Relaxed structures from a DFT study of an adlayer of acac on Al/Cu-terminated θ-CuAl2(101)

They can include metastable forms and reference structures, such as a clean host or a free molecule. Learned potentials proposed many of the starting structures, and made any amorphous part.

A slab (Al48C35Cu24H49O14), relaxed in rev-vdW-DF2 with the first 30 atoms held:
170
Lattice="12.0884 0 0 -3.0221 11.6434 0 0 0 27.5" pbc="T T F"
Al 3.979 2.763 6
Al 10.023 2.763 6
Al 0.957 6.644 6
Al 7.001 6.644 6
Al -2.065 10.525 6
Al 3.979 10.525 6
Cu 0 1.254 6.348
Cu 6.044 1.254 6.348
Cu 3.022 5.135 6.348
Cu 9.066 5.135 6.348
Cu 0 9.016 6.348
Cu 6.044 9.016 6.348
Al 0.957 3.626 6.696
Al 7.001 3.626 6.696
Al 3.979 7.507 6.696
Al 10.023 7.507 6.696
Al 0.957 11.388 6.696
Al 7.001 11.388 6.696
Al 2.065 1.235 7.896
Al 8.11 1.235 7.896
Al -0.957 5.116 7.896
Al 5.088 5.116 7.896
Al 2.065 8.997 7.896
Al 8.11 8.997 7.896
Cu 3.022 3.607 8.244
Cu 9.066 3.607 8.244
Cu 0 7.488 8.244
Cu 6.044 7.488 8.244
Cu 3.022 11.369 8.244
Cu 9.066 11.369 8.244
Al 2.038 5.969 8.549
Al -0.959 9.864 8.54
Al 11.013 2.03 8.601
Al 5.055 2.123 8.62
Al 8.088 5.955 8.587
Al 4.99 9.825 8.554
Al 0.945 3.534 9.495
Al 10.042 7.416 9.614
Al 3.987 7.449 9.71
Al 7.012 3.616 9.802
Al 6.907 11.32 9.769
Al 0.963 11.408 9.863
Cu 6.061 5.952 10.116
Cu 8.973 9.855 10.12
Cu 0.012 5.836 10.193
Cu 8.999 2.021 10.275
Cu 2.968 2.123 10.304
Cu 2.859 9.829 10.301
Al 1.338 0.315 10.412
Al 3.919 4.644 10.418
Al 7.033 8.274 10.449
Al 6.713 0.636 10.535
Al 9.982 4.413 10.506
Al 1.237 7.975 10.452
Cu -0.782 9.586 11.121
Al 5.013 9.696 11.435
Al 4.965 2.42 11.682
Cu 0.094 3.877 11.663
Cu 9.063 8.14 11.758
Cu 8.632 0.355 12.03
Al 10.768 1.999 12.107
Cu 6.149 4.54 12.065
Al 1.855 5.77 12.076
Al 8.307 5.807 12.139
Al -0.844 7.242 12.095
Cu 3.31 7.901 12.054
Al 1.261 10.017 12.409
Al 9.29 10.561 12.499
Al 8.002 2.915 12.611
Al 2.138 3.069 12.67
Al 5.566 6.955 12.668
O 11.166 0.34 12.846
H 7.154 9.545 13.142
H 6.043 0.741 13.218
H -1.002 5.186 13.158
Al 4.119 4.739 13.409
O 9.792 2.798 13.535
C 9.847 0.003 13.63
H 1.556 0.67 13.6
O 2.124 8.95 13.62
O 0.865 11.251 13.699
O 1.396 5.929 13.922
C -0.941 6.002 13.928
O 8.81 5.999 13.962
C 6.858 10.19 13.992
O -2.287 10.113 14.21
C 5.745 0.872 14.265
O 7.342 2.536 14.308
O 6.139 7.35 14.334
H 5.855 9.862 14.268
O 1.68 2.915 14.518
C 4.563 0.233 14.625
C 0.328 5.946 14.614
C 9.903 6.285 14.562
C 1.245 0.661 14.654
C 9.827 0.848 14.837
C 9.826 2.192 14.78
H 7.53 9.954 14.831
H 4.332 8.52 14.868
H 4.017 10.268 14.941
C 6.544 1.784 14.977
H 6.679 4.974 14.982
C 2.295 9.053 14.951
O 3.974 5.244 15.111
C -2.153 11.053 15.119
C 1.302 1.914 15.254
H 0.26 8.745 15.268
C 3.705 9.289 15.344
C 6.467 7.029 15.577
H 9.831 0.363 15.821
H 9.018 3.85 15.836
C 9.813 7.054 15.837
H 8.943 7.722 15.797
C 1.215 8.927 15.774
C 9.845 3.131 15.93
H 10.784 3.702 15.932
C 6.769 5.589 15.883
C 3.979 0.28 15.996
C 0.467 5.763 16.086
H -1.371 7.628 16.061
H 0.132 11.22 16.087
H 3.613 1.282 16.245
H 4.077 3.046 16.233
H 6.274 9.037 16.165
H 1.35 5.137 16.26
H 7.787 5.485 16.275
C 3.756 5.079 16.398
H 2.977 7.041 16.433
H 3.884 9.27 16.419
C 6.633 1.925 16.466
H -0.42 5.299 16.53
C 6.519 8.037 16.516
C -2.395 10.64 16.529
H 0.615 6.719 16.604
C 0.954 2.183 16.686
H 7.045 2.908 16.721
H 6.096 5.191 16.653
H 9.663 6.369 16.69
H -1.852 9.705 16.734
H 8.622 10.422 16.694
H 4.733 0.047 16.753
H 7.35 1.159 16.82
H 9.758 2.596 16.885
H 0.883 3.259 16.863
H 0.007 1.699 16.956
H 5.697 1.775 17.009
C 3.855 3.831 16.958
C 3.466 6.354 17.13
C 1.085 9.007 17.225
H -2.075 11.383 17.263
H 1.736 1.785 17.354
H 4.407 6.83 17.449
O -0.008 8.682 17.724
H 2.781 10.3 17.786
C 6.865 8.052 17.923
H 2.828 6.208 18.007
C 2.179 9.467 18.169
C 3.777 3.372 18.328
H 8.124 6.332 18.355
H 2.873 8.64 18.387
O 6.894 9.145 18.516
O 3.917 2.156 18.561
H 6.404 6.029 18.622
C 7.191 6.794 18.712
H 1.701 9.765 19.11
C 3.538 4.303 19.502
H 2.509 4.698 19.484
H 4.22 5.165 19.504
H 7.316 7.071 19.765
H 3.671 3.726 20.424

A slab (Al48C35Cu24H49O14), relaxed in rev-vdW-DF2 with the first 30 atoms held:
170
Lattice="12.0884 0 0 -3.0221 11.6434 0 0 0 27.5" pbc="T T F"
Al 3.979 2.763 6
Al 10.023 2.763 6
Al 0.957 6.644 6
Al 7.001 6.644 6
Al -2.065 10.525 6
Al 3.979 10.525 6
Cu 0 1.254 6.348
Cu 6.044 1.254 6.348
Cu 3.022 5.135 6.348
Cu 9.066 5.135 6.348
Cu 0 9.016 6.348
Cu 6.044 9.016 6.348
Al 0.957 3.626 6.696
Al 7.001 3.626 6.696
Al 3.979 7.507 6.696
Al 10.023 7.507 6.696
Al 0.957 11.388 6.696
Al 7.001 11.388 6.696
Al 2.065 1.235 7.896
Al 8.11 1.235 7.896
Al -0.957 5.116 7.896
Al 5.088 5.116 7.896
Al 2.065 8.997 7.896
Al 8.11 8.997 7.896
Cu 3.022 3.607 8.244
Cu 9.066 3.607 8.244
Cu 0 7.488 8.244
Cu 6.044 7.488 8.244
Cu 3.022 11.369 8.244
Cu 9.066 11.369 8.244
Al 5.064 2.09 8.549
Al 11.043 2.013 8.631
Al 2.02 5.941 8.585
Al 8.077 5.981 8.552
Al -0.969 9.868 8.588
Al 5.112 9.954 8.606
Al 0.923 3.526 9.633
Al 7.033 3.572 9.649
Al 4.017 7.489 9.593
Al 10.024 7.458 9.748
Al 0.976 11.398 9.806
Cu 9.073 9.79 10.105
Al 7.071 11.406 10.068
Cu 3.041 2.141 10.18
Cu -0.014 5.935 10.176
Al 10.038 4.43 10.326
Cu 6.015 5.949 10.283
Al 1.145 8.206 10.327
Al 7.023 0.636 10.398
Cu 9.054 2.078 10.366
Al 7.223 8.144 10.446
Cu 2.986 9.969 10.352
Al 3.954 4.386 10.461
Al 5.141 9.719 11.48
Al 8.115 5.731 11.598
Al -0.673 9.692 11.61
Cu 2.496 0.479 11.675
Al 5.002 1.877 11.716
Cu 0.021 4.167 11.814
Al 1.911 5.876 11.826
Cu 3.282 8.046 11.781
Cu 6.035 4.121 11.873
Al -2.809 11.416 12.006
Al 10.719 2.025 12.197
Cu 9.319 8.505 12.2
Al -0.71 6.998 12.308
Cu 7.368 9.917 12.268
Al 4.518 6.05 12.485
H 9.989 4.347 12.596
Al 1.356 2.382 12.656
Al 7.739 2.616 12.714
Al 2.377 10.44 12.784
O 8.832 6.574 13.037
O 0.643 9.853 13.076
O 0.981 7.016 13.175
O 5.24 0.654 13.294
O 8.048 0.868 13.295
C 10.252 4.691 13.608
C 10.118 6.155 13.7
H 4.121 8.16 13.735
O 10.439 2.393 13.976
H 7.014 5.397 14.03
C 0.097 9.595 14.321
H -0.649 11.586 14.264
O 1.548 2.535 14.439
O 4.448 5.809 14.351
C 7.884 0.471 14.528
C 10.403 3.638 14.474
C 0.88 7.211 14.514
Al 7.777 8.958 14.503
O 2.826 10.022 14.511
C 5.511 1.089 14.561
O 7.75 3.122 14.575
H 6.891 11.516 14.579
H 4.598 2.989 14.774
C 3.876 8.005 14.797
H 3.49 1.626 14.977
H 0.449 5.189 14.958
H 10.048 7.839 15.037
C 0.377 8.408 14.996
C -0.555 10.761 14.984
C 7.087 5.264 15.108
H 2.137 5.596 15.102
C 10.056 6.74 15.09
O 6.872 7.543 15.129
C 6.677 0.742 15.194
C 4.507 1.962 15.187
C 4.146 6.721 15.242
C 6.011 11.516 15.233
C 1.131 5.988 15.303
C 3.158 9.071 15.323
H 11.804 1.003 15.407
H -1.566 10.535 15.352
C 7.418 3.959 15.486
H 9.147 6.398 15.592
H 5.776 10.497 15.588
C 1.338 2.301 15.723
H -1.186 6.443 15.713
C 7.038 6.445 15.825
H 0.039 11.132 15.843
C 10.458 3.742 15.967
H 9.292 0.443 16.144
H 2.813 3.814 16.061
H 0.124 8.411 16.057
O 8.46 9.549 16.069
C 0.382 1.419 16.165
H 6.694 0.782 16.285
H 4.679 2.021 16.271
H -0.612 3.94 16.333
H 9.824 4.561 16.323
H 10.134 2.798 16.418
H 1.004 6.146 16.384
C 2.14 3.186 16.651
C 4.111 6.297 16.682
H 4.592 5.317 16.789
C 2.769 9.272 16.754
H 1.961 10.011 16.818
C 7.419 3.448 16.908
H 7.89 2.462 16.953
H 3.077 6.21 17.047
H 1.477 3.838 17.242
H -1.629 8.203 17.223
H 2.453 8.335 17.231
H 6.383 3.371 17.282
C 7.206 6.596 17.31
H 4.615 7.043 17.31
H 3.658 9.636 17.299
H -1.221 9.924 17.328
H 2.738 2.605 17.365
C 8.748 9.487 17.356
C -0.078 1.27 17.531
O 5.721 9.55 17.522
H 7.961 4.118 17.584
H 8.277 6.585 17.578
H 6.796 7.564 17.612
C -1.91 9.153 17.7
O 10.809 1.051 17.769
H 6.716 5.794 17.871
C 7.905 9.75 18.409
C 6.48 9.969 18.413
H 1.886 1.015 18.49
C 0.865 1.346 18.725
H -1.777 9.055 18.784
H 0.917 2.376 19.111
H 8.395 9.838 19.38
H 9.202 0.143 19.477
H 0.444 0.716 19.518
H 4.824 10.613 19.637
C 5.915 10.724 19.599
H 6.36 10.384 20.546
